Computed values

The recoil ejection of Ir from the surface of bare Ir(111) slab (Ir in the outermost position with 9 Ir–Ir bonds to the surface, given a kick 25° off the outward normal in a randomly chosen open azimuth, supercell area 0.76 nm², 0 K) was studied in r2SCAN molecular dynamics (remark: not checked against measurements), where its outward kinetic energy of the emitted iridium atom far from the surface, estimated for a recoil of 12.25 eV equals 0.10 eV, its outward kinetic energy of the emitted iridium atom far from the surface, estimated for a recoil of 12.92 eV equals 0.67 eV and its outward kinetic energy of the emitted iridium atom far from the surface, estimated for a recoil of 14.15 eV equals 1.78 eV.